DFT results

- Cr/Au(111) (single adatom, B step, triangular microfacet): PBEsol (remark: the same calculation in r2SCAN+rVV10 missed its lab check on barriers) hopping activation energy on the upper side of the step, on the terrace 0.068 eV, migration barrier along the step bottom, by hopping 0.332 eV, interlayer hopping barrier E_a, upper step edge → lower terrace 0.436 eV, ESB for a descending hop (descent transition state relative to terrace transition state) 0.346 eV, E_a for step descent by exchange (initial state at the upper step edge) 0.142 eV, Ehrlich–Schwoebel barrier for exchange (step-descent saddle energy minus terrace saddle energy) 0.052 eV
- amorphous HfO2 on monolayer MoS2, O atom (bonded to 3 Hf at 2.02 to 2.21 Å; 2.2 Å from the defect's centre; 4.1 Å into the amorphous HfO2 from the interface) at an O vacancy (charge +2; 3.1 Å into the amorphous HfO2 from the interface) in a stack: PBEsol ΔSCF on HSE06+D3(BJ) geometries (remark: atoms' shifts narrowly missed their lab check; one small model of the interface) ΔE_B(O 1s) relative to the same atom in the defect-free system 0.78 eV, O 1s ΔBE, initial-state part (with defect minus without, same atom) 0.87 eV, final-state relaxation contribution to the O 1s BE shift vs. the same atom with no defect -0.09 eV
- fluorine transfer from HfNF* to the Hf/N-terminated HfN(100) surface to give HfN* and F*: RPBE//rev-vdW-DF2 (remark: this method puts whole depositions too far uphill) reaction energy at infinite separation of the adsorbed species 0.26 eV
- Hf in P63/mmc, interstitial Cr: RPBE on r2SCAN geometries (remark: not checked against measurements) E_sol(Cr) vs. bulk Cr 2.72 eV
- amorphous phase of In-Ga-Zn-O with 2:1:2 cation stoichiometry, O atom (bonded to 2 In and 2 Zn; 3.22 Å from the defect) (the higher in coupling of 2 such) at an O vacancy holding two H (charge 0; as two H on metals; the missing O was bonded to 2 In and 1 Zn; nearest metals Zn at 2.0 Å, In at 2.1 Å, Zn at 2.9 Å, In at 3.1 Å and Zn at 3.4 Å): r²SCAN (remark: such values missed their lab check; a learned potential made the glass; includes a lasting rearrangement of the glass) C_Q (e²qQ/h) of ¹⁷O 3.73 MHz, asymmetry parameter of the nuclear quadrupole interaction 0.69
- diamond cubic silicon, In_Si–S_Si, charge 0, spin 1/2, about C3v symmetry, nucleus: Si with 4 Si at 2.35 to 2.37 Å, 3.76 Å from the atom with the most spin, mean of 6 alike: r2SCAN on HSE06 geometries (remark: probably depends on the cell's size; the isotropic part lacks core polarization) ²⁹Si isotropic hf coupling (A_xx + A_yy + A_zz)/3 -18.5 MHz, ²⁹Si anisotropic HFCC A_aniso (A∥ = A_iso + 2A_aniso) -1.02 MHz
- cubic gallium antimonide, O_Sb, net spin 1 μB at charge 0 and 0 μB at charge -1, in a metastable form at charge -1: DD-r2SCAN (remark: one charge is never the lowest (negative U); such values missed their lab check) Franck–Condon energy E_FC in final charge state 0, from the ground-state geometry of initial charge state -1 0.30 eV, S (q = 0, from the q = -1 geometry) 29, ħω_eff, charge state q = 0, along the 0/-1 configuration coordinate 10 meV, Franck–Condon energy E_FC in final charge state -1, from the ground-state geometry of initial charge state 0 0.21 eV, S (q = -1, from the q = 0 geometry) 20, ħω_eff, charge state q = -1, along the 0/-1 configuration coordinate 11 meV
- gas-phase protolysis InCp + CH3SH → In(CH3S) + CpH: ωB97M-V//ωB97X-D3(BJ) ΔH of reaction at 298 K 50.4 kJ mol⁻¹, reaction Gibbs free energy (T = 100 °C, p = 1 bar) 42.2 kJ mol⁻¹, reaction Gibbs free energy (T = 200 °C, p = 1 bar) 40.4 kJ mol⁻¹, reaction Gibbs free energy (T = 300 °C, p = 1 bar) 38.7 kJ mol⁻¹, reaction Gibbs free energy (T = 400 °C, p = 1 bar) 37.0 kJ mol⁻¹
- magnesium-doped AlP (F-43m) with a dopant concentration of 7.6×10²⁰ atoms/cm³ (3.12% of the aluminum replaced), periodic array of neutral dopants, at the undoped r2SCAN lattice, no spin-orbit coupling: TASK on r2SCAN geometries (remark: not checked against measurements) doping-induced valence band edge shift (aligned at the host cores) 0.088 eV, retained spectral weight at the valence band maximum (VBM) 91 %, percentage contribution of magnesium to the valence band maximum (VBM) 0.8 %, doping-induced conduction band edge shift (aligned at the host cores) 0.053 eV, Bloch character retained by the conduction band edge 99 %, Mg share of the CB edge 0.4 %
- HfO2(001) (monoclinic, clean surface), surface Hf atom (bonded to 5 O, and to As of the adsorbate; 0.9 Å below the adsorbate-free surface's top heavy atom) beside intact adsorbed AsH3, coverage 0.95 per nm²: r2SCAN on r2SCAN+rVV10 geometries (remark: the surface is metastable, as it has a lower form) Q_Bader of Hf (ground state) 2.55 e, Bader charge on core-ionised Hf, counting the hole's positive charge 2.65 e
- amorphous phase of In-Ga-Zn-O with 2:1:1 cation stoichiometry, O atom (bonded to 1 In, 1 Ga and 2 Zn; 2.60 Å from the defect) at an O vacancy holding one H (charge -1; as H on metal; the missing O was bonded to 2 In and 1 Ga; nearest metals In at 2.0 Å, In at 2.1 Å, Ga at 2.1 Å, Zn at 2.7 Å and Zn at 3.2 Å): r²SCAN (remark: such values missed their lab check; a learned potential made the glass; it may ionize in a larger cell; metals trap two of the electrons, and in HSE06 such forms are almost never as stable as charge +1) C_Q (e²qQ/h) of ¹⁷O -3.38 MHz, asymmetry parameter of the nuclear quadrupole interaction 0.88
- vacancy on the Ga site near the interface of Al2O3 and In0.5Ga0.5As (110), 5.0 Å into the In0.5Ga0.5As from interface 1, the upper (110) face of In0.5Ga0.5As against Al2O3, at a site bonded to 4 As: HSE06 (remark: one site in one model; a metastable level; includes a wider rearrangement of the stack; not converged with the cell's size; this method missed its lab check) -2/-3 trap level above the In0.5Ga0.5As valence band edge 0.33 eV, trap depth below the In0.5Ga0.5As conduction band edge, -2/-3 transition 0.19 eV, (-2/-3) charge transition level above the a-Al2O3 VBM 4.39 eV, conduction band minimum of amorphous Al2O3 minus the (-2/-3) charge transition level 1.05 eV
- cubic aluminum in Fm-3m, argon atoms randomly occupying aluminum lattice sites, 5.8 per 100 lattice sites, atoms at rest, averaged over directions: PBEsol + Kubo-Greenwood (remark: the lattice partly rebuilt itself on relaxing; a cell changed shape, which a film might not allow) ρ_0 33.2 μΩ·cm, residual resistivity per unit defect concentration 5.8 μΩ cm per % of sites
- ligand-exchange equilibrium [Hf(OH)2(H2O)6]²⁺ + C3H6O3 ⇌ [Hf(C3H4O3)(H2O)6]²⁺ + 2 H2O in water, ligand, in any protonation state: L-lactate: r2SCAN-D4/SMD//B3LYP-D4 with no outer waters (remark: not checked against measurements, and ωB97M-V/SMD's mean absolute error on binding constants is 9.3 log units) base-10 logarithm of the equilibrium constant at 25 °C 5.8
- amorphous gallium-zinc oxide (1:2 Ga:Zn), Zn atom (bonded to 3 O; to 4 O without the defect; 2.22 Å from the defect) at an O vacancy (charge 0; the missing O was bonded to 4 Zn; nearest metals Zn at 1.5 Å, Zn at 1.6 Å, Zn at 1.9 Å, Zn at 2.2 Å and Zn at 3.1 Å): r²SCAN (remark: not checked against measurements; a learned potential made the glass; with the core hole its sign may differ) initial-state Zn 1s core-level binding energy shift relative to the Zn average in the defect-free film 0.99 eV, initial-state Zn 1s core-level binding energy shift relative to the same atom in the defect-free structure 0.80 eV
- Se-doped GaSb (F-43m, 6.25% of Sb sites substituted, 1.1×10²¹ cm⁻³), periodic array of neutral dopants, at the undoped r2SCAN+rVV10 lattice, no spin-orbit coupling: LAK on r2SCAN geometries (remark: the same calculation in HSE06 missed its lab check; the sampled k-points may miss some valleys) blue shift of the absorption edge of the undoped host at the same electron concentration in jellium 0.605 eV, optical effective mass of the undoped host with the same number of electrons added in a jellium background 0.211 m_e, unscreened plasma frequency of the undoped host with the same number of electrons in a jellium background 2.68 eV